Calculated properties

Calculations on a surface Zn atom (bonded to 3 O, and to O of the adsorbate; 1.2 Å below the adsorbate-free surface's top heavy atom) beside the adsorbed product of the step O-SnCl3* + H2O → O-SnCl2(OH)* + HCl (earlier: SnCl4 binds at O-H and loses Cl as HCl) on hydroxylated wurtzite ZnO(0001), with 5.6 bridging OH per nm² (coverage 0.92 per nm²) with r2SCAN ΔSCF on r2SCAN+rVV10 geometries (remark: its lab check passed, but had no case like this; the slab has an unscreened polarization field; the slab's own field lowers the top's lines by roughly 0.2 eV against the substrate's; its calibration, in a metal, may not carry over; the product may have lower forms) yield a Zn 2p3/2 core ionization energy (relative to the vacuum level of the surface with no adsorbate, calibrated using one experimental peak) of 1024.32 eV.